Simulation summary

LDA predicts that the Fe_Co defect in Co2PtPdSi2 (space group P4mm) (Fe doping level: 12.5%) has a density of states within about 0.4 eV of the Fermi level of 0.791 states/eV per atom, a spin polarisation near the Fermi level of -20.89 %, a net spin moment of the cell of 3.698 μB and a largest spin moment on one atom of 2.193 μB.
HSE06 gives a 2D sheet of PdNb2S2Se4 (space group C2/m) (1 ML) (remark: doubtful) a work function of 5.4 eV.
GAM predicts that the (100) surface of Co2PtPd (space group P4/nmm) (film 6.6 angstroms in thickness) has a calculated band gap of 0.0 eV.
HSE06 predicts that the neutral Sr_Zn defect in SrPtZn (space group P4/nmm) (24-atom simulation cell) has a density of states within about 0.4 eV of the Fermi level of 0.306 states/eV per atom.